Computed values

Task: estimate the r2SCAN result for the point defect Si(i) in alpha-Ge (charge state q = 0).
Answer: d(Si–Ge) for the 5th nearest Ge atom 3.06 Å, bond-stretching force constant k between Si and its 5th closest Ge atom 0.6 eV/Å², distance from Si to each of its 6th through 7th closest Ge neighbors 3.10 Å and bond-stretching force constant k between Si and its 6th through 7th closest Ge atoms 0.5 eV/Å²